{"formula": "ordered PbZr0.5Ti0.5O3", "sg": "P4/mmm, No. 123", "case": "keeping the Ba2ZrTiO6 lattice", "xc": "MACE-MPA-0 (machine-learned potential)", "frequency of the lowest Γ-point optical mode (negative values denote imaginary frequencies) [cm-1]": -297.5}
{"formula": "Sc4In3N7", "sg": "R-3m, No. 166", "case": "R-3m chemical order, 43% hetero-pairs", "xc": "PET-MAD-S 1.6 (machine-learned potential)", "formation enthalpy [eV per atom]": -1.24}
{"formula": "SrZrPd4Ga4", "sg": "P4mm", "case": "-4.5% biaxial strain in the (001) plane", "xc": "PBE", "strain perpendicular to the (001) plane [%]": 6.674}
{"formula": "Ru2Nb3N5", "sg": "R-3m, No. 166", "case": "P = 3 GPa", "xc": "PBE", "volume [Å³ per atom]": 10.3}